{"compound": "BaCa2Ta2O8", "space_group": "R3m", "method": "hybrid DFT (HSE06)", "remark": "doubtful: it includes the strain energy of another functional's geometry", "energy relative to the composition-weighted average of Ba3Ta2O8 and Ca3Ta2O8 in their R-3m forms [meV atom⁻¹]": 59.39}